Computed values

crystal, system, functional, remark, result
atomic O adsorbed on α-cristobalite SiO2(101) with 4.9 NH2 per nm², coverage of 0.61 × 10¹⁴ cm⁻², RPBE-D3//r²SCAN+rVV10, "not checked against measurements; the surface is metastable, as it has a lower form; at best metastable, as a reacted form is lower in r2SCAN+rVV10", Ead (negative values indicate attraction to the surface) -2.06 eV; E(adsorbate/surface) − E(surface) − ½E(O2) 0.84 eV
"(benzene)(1,3-cyclohexadiene)ruthenium adsorbed on hydroxylated monoclinic HfO2(-111), with 2.3 terminal OH and 2.3 bridging OH per nm²", molecularly adsorbed at 0.76 per nm², rev-vdW-DF2//r²SCAN+rVV10, not checked against measurements, Ead (negative values indicate attraction to the surface) -0.72 eV
"Sn(tBu)(NMe2)3 adsorbed on hydroxylated α-Al2O3(0001), with 15.3 bridging OH per nm²", molecularly adsorbed at 0.73 per nm², ωB97M-V//r²SCAN+rVV10, not checked against measurements, Ead (negative values indicate attraction to the surface) -1.16 eV
"GaMe3 adsorbed on Si(100)-(2×1), with one H on each dimer atom", molecularly adsorbed at 0.85 per nm², r²SCAN+rVV10, "not checked against measurements; at best metastable, as a reacted form is lower in r2SCAN+rVV10", Ead (negative values indicate attraction to the surface) -0.47 eV
"SiMe4 adsorbed on Ru(0001), with a full layer of H in fcc hollows", molecularly adsorbed at 0.99 per nm², rev-vdW-DF2, not checked against measurements, Ead (negative values indicate attraction to the surface) -0.34 eV
Mo(CO)6 on the (110) surface of molybdenum precovered with 11.4 hydrogen atoms per nm², supercell area of 1.75 nm², rev-vdW-DF2, this method missed its lab check on clean surfaces, "adsorption energy, with more negative values meaning stronger binding -3.77 eV; change in adsorption energy relative to the clean surface (positive = weaker binding) 0.92 eV"